DFT results

When SrPbCl4 (space group P4/nmm) is calculated with PET-MAD-S 1.6+D3(BJ) (machine-learned potential), the E$_f$ is -2.04 eV atom⁻¹.
When trigonal W$_4$S$_3$Se$_5$ (space group P3m1, no. 156) (ordered P3m1 structure with 25% unlike-atom pairs) is calculated with DFT (PBE) (remark: doubtful: it includes the strain energy of another functional's geometry), the E$_f$ is -0.65 eV atom⁻¹.
When monoclinic SnSiO$_4$ (space group C2, no. 5) is calculated with PBE+D3 (remark: doubtful: it includes the strain energy of another functional's geometry), the E$_f$ is -2.01 eV atom⁻¹.
When trigonal Na$_2$Li$_2$TeSe$_3$ (space group P3m1, no. 156) is calculated with MACE-MPA-0+D3(BJ) (machine-learned potential), the E$_f$ is -0.84 eV atom⁻¹.
When monoclinic TiSiN$_2$O (space group Cc, no. 9) is calculated with revPBE (remark: doubtful: it includes the strain energy of another functional's geometry), the E$_f$ is -1.49 eV atom⁻¹.
We ran PET-OMAD-S+D3(BJ) (machine-learned potential) on tetragonal Rb$_2$SnGeBr$_6$ (space group P4/mmm, no. 123) and found that its E$_f$ is -1.34 eV atom⁻¹.
When Ta2WC3 (space group P-3m1) is calculated with RPBE (remark: doubtful: it includes the strain energy of another functional's geometry), the E$_f$ is -0.37 eV atom⁻¹.
When orthorhombic Zr$_2$RhGa (space group Pmmm, no. 47) is calculated with PET-OMat-S (machine-learned potential) (remark: doubtful: it relaxed to a cell whose proportions differ from the given one's by over 8%), the E$_f$ is -0.61 eV atom⁻¹.
When cubic V$_4$Co$_2$C (space group Fd$\bar{3}$m, no. 227) is calculated with DFT (PBE), the E$_f$ is -0.30 eV atom⁻¹.
We ran r2SCAN meta-GGA on PbSnSbBi (space group R3m) (remark: doubtful: it includes the strain energy of another functional's geometry) and found that its E$_f$ is 0.19 eV atom⁻¹.
We ran DFT (PBEsol) on orthorhombic Pb$_3$S$_2$Se (space group Immm, no. 71) and found that its E$_f$ is -0.55 eV atom⁻¹.
We ran revTPSS on orthorhombic WZrSiGe (space group Pmm2, no. 25) (remark: doubtful: it includes the strain energy of another functional's geometry) and found that its E$_f$ is -0.26 eV atom⁻¹.